DFT results

Compound & Theory & Remark & Mass density of the insulator [g cm⁻³] & Insulator's high-frequency relative permittivity ε∞ \\
\hline
amorphous Ta2O5 on GaN & r²SCAN & a learned potential made the glass & 6.855 & 3.909 \\
amorphous Ge0.9Si0.1O2 on Ge & r²SCAN & a learned potential made the glass; this method failed its lab check & 3.483 & 2.513 \\
amorphous Si0.9Hf0.1O2/1L tungsten disulfide heterojunction & r²SCAN & a learned potential made the glass; this method failed its lab check & 2.778 & 2.253 \\
amorphous Nb0.7Ti0.3O2.35/4H-SiC heterojunction & r²SCAN & a learned potential made the glass & 3.106 & 3.547 \\
amorphous Si0.7Y0.3O1.85/InGaAs2 heterojunction & r²SCAN & a learned potential made the glass; this method failed its lab check & 3.134 & 2.604 \\
amorphous Ho0.9Zr0.1O1.55/4H-SiC heterojunction & r²SCAN & a learned potential made the glass & 8.057 & 3.811 \\
amorphous Y0.8B0.2O1.5 on 4H-SiC & r²SCAN & a learned potential made the glass & 4.644 & 3.520 \\
amorphous BLaO3/gallium nitride heterojunction & r²SCAN & a learned potential made the glass & 4.724 & 3.303 \\
amorphous Ta0.8Y0.2O2.3 on Si & r²SCAN & a learned potential made the glass; this method failed its lab check & 7.007 & 3.989 \\
amorphous Mg0.8Sc0.2O1.1/silicon heterojunction & r²SCAN & a learned potential made the glass; this method failed its lab check & 3.149 & 3.181 \\
amorphous Zr0.8Al0.2O1.9/gallium nitride heterojunction & r²SCAN & a learned potential made the glass & 4.822 & 4.134 \\
amorphous Tm0.6Ga0.4O1.5/InGaAs2 heterojunction & r²SCAN & a learned potential made the glass; this method failed its lab check & 7.658 & 3.618 \\
amorphous yttrium oxide/gallium phosphide heterojunction & r²SCAN & a learned potential made the glass; this method failed its lab check & 4.997 & 3.810 \\
amorphous Tb2Zr2O7 on GaN & r²SCAN & a learned potential made the glass & 6.496 & 4.079 \\
amorphous Si3N4 on AlGaAs2 & r²SCAN & a learned potential made the glass; this method failed its lab check & 2.773 & 3.871 \\
amorphous MgO0.86N0.1/1L tungsten disulfide heterojunction & r²SCAN & a learned potential made the glass; this method failed its lab check & 2.930 & 3.139 \\
amorphous Zr0.7Ti0.3O2 on Ge & r²SCAN & a learned potential made the glass; this method failed its lab check & 4.862 & 4.776 \\
amorphous Si0.8Sn0.2O2/4H-SiC heterojunction & r²SCAN & a learned potential made the glass & 2.785 & 2.294 \\
amorphous Hf0.9P0.1O2.05 on GaN & r²SCAN & a learned potential made the glass & 7.890 & 3.759 \\
amorphous Nd0.7Dy0.3O1.5/indium arsenide heterojunction & r²SCAN & a learned potential made the glass; this method failed its lab check & 6.973 & 4.025 \\
amorphous Zr0.6Ta0.4O2.2 on 4H-SiC & r²SCAN & a learned potential made the glass & 6.097 & 4.300 \\
amorphous Si0.6Ge0.4O2/gallium nitride heterojunction & r²SCAN & a learned potential made the glass & 2.782 & 2.260 \\
amorphous In0.8Mg0.2O1.4/gallium nitride heterojunction & r²SCAN & a learned potential made the glass & 6.201 & 4.276 \\
amorphous Al0.6Zr0.4O1.7/gallium nitride heterojunction & r²SCAN & a learned potential made the glass & 4.009 & 3.429 \\